When a copper substitutional on nickel (next to 1 Ge, 3 Ni, 6 Ru and 4 Si) in Ru₂Ni₅Ge₂Si₂ in P3m1 (1 in 15) is calculated with v2-sregTM, the D(E) averaged from about 0.4 eV below to about 0.4 eV above E_F is 0.529 states/eV per atom. When a sheet of Cu2CrS4 in P-42m (2 layers) is calculated with HSE (remark: doubtful: the run may have ended in a false, metastable or unconverged electronic or spin state), the EA is 4.8 eV. When La₈Bi₂AsP₃Te₂ in C2/m is calculated with HSE, the mean atomic volume is 31 Å³ per atom. We ran DD-RSH-CAM on Zr₂TiGeO₈ in Cmmm and found that its calculated widest band gap in the vicinity of the Fermi level is 4.504 eV and its calculated gap between the highest occupied and lowest unoccupied levels is 4.504 eV. We ran GGA-PBEsol on Ba4SnPbBi5 in Pm and found that its bulk modulus K is 35 GPa. When a neutral carbon-site vacancy (site 3 of 3) in Ti₂Hf₃C₃N₂ in R3m (40-atom cell) is calculated with r²SCAN, the average outward relaxation of the first-neighbor shell around the defect is 0.081 Å and the largest displacement of a host atom is 0.122 Å. We ran SG4 on a (110)-oriented CaLaZn surface in I4mm (7.6 Å film) and found that its E_vac − E_F is 2.8 eV. When an arsenic substitutional on silicon in Zr₅Sn₃Si in P6₃/mcm (1 in 4) is calculated with GGA-PBEsol, the D(E) averaged from about 0.4 eV below to about 0.4 eV above E_F is 0.564 states/eV per atom. We ran HSE on a (100)-oriented Mn₂CrCGe surface in I4/mcm (5.2 Å film) and found that its calculated electronic band gap is 0.0 eV. When a (101)-oriented Ti₂Co₂In surface in P4/mbm (10.7 Å film) is calculated with HISS, the E_vac − E_F is 3.7 eV. We ran GGA-PBEsol on a (001)-oriented CaRu₄Sn₆ surface in I-42m (4.9 Å film) and found that its E_vac − E_F is 4.5 eV. When a (11-20)-oriented Cd₄HgSe₅ surface in R3m (6.5 Å film) is calculated with r²SCAN, the EA is 4.2 eV. When a neutral yttrium-site vacancy (12-fold site) in Y₆RuGa₂ in P31m (27-atom cell) is calculated with r²SCAN (remark: doubtful: the average over energy may be far from the value at the Fermi level itself, and can even change the other way), the D(E) averaged from about 0.4 eV below to about 0.4 eV above E_F is 0.894 states/eV per atom. When a tin substitutional on gallium in CsGaH₄ in Pnma (25% Sn) is calculated with r²SCAN+D3(BJ), the calculated gap between the highest occupied and lowest unoccupied levels is 0.000 eV. When a lithium substitutional on gallium in chalcopyrite CuGaS₂ (1 in 8) is calculated with r²SCAN, the unit cell dimension a is 5.296 Å, the c lattice constant is 10.61 Å, the average distance from the impurity site to the 4 nearest atoms is 2.350 Å and the relative variation of the volume per atom is 0.110 %. We ran HSEsol on the (010) surface of RbAgHgSe2 in C2/m (8.8 Å film) and found that its calculated electronic band gap is 2.0 eV. When the (100) surface of La2FeAlO6 in I4/m (5.4 Å film) is calculated with HISS (remark: not the ground state), the EA is 2.3 eV. When a (110)-oriented Au₈Ag₃Ga₂ surface in Cmmm (13.9 Å film) is calculated with HSE, the calculated electronic band gap is 0.0 eV. We ran rev-vdW-DF2 on a neutral carbon self-interstitial in HfZrCS in P-3m1 (32-atom cell, from the pure elements) (remark: doubtful: it includes the strain energy of another functional's geometry) and found that its defect formation enthalpy ΔH_f is 2.8 eV. When Al2InAs3 in Cmc21 is calculated with HISS (remark: doubtful), the m_e* is 0.19 m_0. When a neutral Ga vacancy (5-fold site) in SrRhGa6 in P4/mmm (32-atom cell) is calculated with r²SCAN+SOC, the D(E) averaged from about 0.4 eV below to about 0.4 eV above E_F is 0.373 states/eV per atom. When InAl2P3 in C2/m is calculated with GGA-PBEsol (remark: doubtful), the direction-averaged hole mass m_h (harmonic mean) is 0.331 m_0. We ran GGA-PBEsol on a tellurium substitutional on antimony (site 2 of 2) in GaAl₃P₂Sb₂ in Cm (1 in 12) and found that its calculated widest band gap in the vicinity of the Fermi level is 0.517 eV and its calculated gap between the highest occupied and lowest unoccupied levels is 0.000 eV. We ran BLYP on a neutral oxygen-site vacancy in Ta₂VO₆ in P-31m (27-atom cell, from the pure elements) (remark: doubtful: it includes the strain energy of another functional's geometry) and found that its defect formation enthalpy ΔH_f is 6.0 eV. When In₁₀N₂AsP₅Sb₂ in Pm is calculated with GGA-PBEsol, the mean atomic volume is 25 Å³ per atom. When a (100)-oriented CaNiSiGe₂ surface in I4mm (4.2 Å film) is calculated with GGA-PBEsol, the D(E) averaged from about 0.2 eV below to about 0.2 eV above E_F is 0.657 states/eV per atom. We ran rev-vdW-DF2 on the (11-20) surface of Mg3Ni2In2 in R-3m (11.2 Å film) and found that its D(E) averaged from about 0.2 eV below to about 0.2 eV above E_F is 0.455 states/eV per atom. When a (100)-oriented Nb₃W₄Mo₄ surface in C2/m (14.3 Å film) is calculated with PET-OMat-S (machine-learned potential), the surface energy γ is 3.4 J/m^2. When a neutral W-on-Mo antisite (next to 3 S and 3 Te) in WMo2S5Te in P3m1 (36-atom cell) is calculated with r²SCAN+rVV10, the average outward relaxation of the first-neighbor shell around the defect is 0.000 Å and the largest displacement of a host atom is 0.012 Å. We ran HSE03 on a (010)-oriented film of CaMg₅Sn₆ (about 14 Å thick ({110} on the underlying tetragonal axes), with Ag for the outermost Mg) (remark: doubtful) and found that its E_vac − E_F is 4.3 eV. When a (11-20)-oriented SrAlSiH surface in P3m1 (16.8 Å film) is calculated with LDA, the valence band maximum below the vacuum level is 4.2 eV. When a neutral nickel-site vacancy (site 1 of 2) in FeRhNi₆ in P-6m2 (24-atom cell, from the pure elements) is calculated with PET-OMat-S (machine-learned potential), the defect formation enthalpy ΔH_f is 1.5 eV.